Calculated properties

[r2SCAN meta-GGA] amorphous In-Zn oxide (In:Zn = 1:2), O atom (bonded to 3 In and 1 Zn; 3.00 Å from the defect) at an O vacancy holding two H (charge 0; as two H on metals; the missing O was bonded to 1 In and 3 Zn; nearest metals Zn at 1.8 Å, In at 1.8 Å, Zn at 2.2 Å, Zn at 2.7 Å and In at 3.2 Å) (remark: not checked against measurements; a learned potential made the glass; with the core hole its sign may differ): O 1s XPS binding energy shift (initial-state approximation) referenced to the mean of all O sites in the defect-free film = -0.04 eV, O 1s binding energy shift in the initial-state approximation, relative to the same atom without the defect = -0.26 eV
[HSE06 hybrid DFT] diamond cubic silicon, Se–B defect pair (Se_Si–B_Si), charge 0, spin 1/2, about Cs symmetry, nucleus: Se with 1 B at 2.38 Å and 3 Si at 2.51 to 2.54 Å, part of the defect, 2.53 Å from the atom with the most spin (remark: probably depends on the cell's size): site spin magnetisation (Voronoi-cell integration) = 0.023 electrons, s contribution to the site's PAW-sphere spin magnetisation = 0.046 electrons, local p-channel spin population (PAW-sphere projection) = -0.023 electrons, d-orbital spin population in the atom's PAW sphere = 0.001 electrons